DFT results

antiperovskite Mg3AsN | r2SCAN+rVV10 | density ρ: 3.64 g/cm^3 | cohesive energy (E_coh): 3.58 eV atom⁻¹
orthorhombic MnBeO2 [Pna21] | a study of an altermagnet's splitting in HSE06 (with r2SCAN's k-mesh correction) (remark: from a coarse k-mesh) | average altermagnetic spin splitting (HSE06): 0.014 eV
EuRe2 [Fd-3m] | DFT (r2SCAN) | net magnetic moment μ: 0.00 μ_B/atom
IrTe2Br [Pmma] | r2SCAN+rVV10 | density ρ: 7.41 g/cm^3 | energy relative to competing phases: 85 meV/atom | cohesive energy (E_coh): 3.79 eV atom⁻¹
monoclinic AgKF3 [P21/c] | DFT (r2SCAN) | enthalpy of formation: -2.05 eV atom⁻¹
monoclinic Fe3Zn2Ag5O10 [C2/m] | DFT (r2SCAN) | density ρ: 6.84 g/cm^3 | energy relative to competing phases: -12 meV/atom | cohesive energy (E_coh): 4.03 eV atom⁻¹ | D(EF): 0.12 per eV per atom
rhombohedral Tm4Ba3O9 [R32] | DFT (r2SCAN) | enthalpy of formation: -3.56 eV atom⁻¹
CsCl-type LaZn [Pm-3m], (211) surface | DFT (r2SCAN) | γ_surf: 0.94 J m⁻²